LDA predicts that BaCdAsF [P4/nmm] has a conduction-band effective mass of 0.23 m_e.